Computed values

Compound, System, Functional, Nb–O distance to the leaving group [Å], Magnitude of the imaginary wavenumber [1/cm]
second transition state for Nb–O bond cleavage in NbO(OH)₂-ONbO(OH)₂ (Nb₂O₅ cluster model) by HF in aqueous solution, "3 further explicit waters, etchant at 1 mol/L, a path on which the metal first binds the new group; at this point: Nb-O breaks", B3LYP-D4/C-PCM, 3.098, 82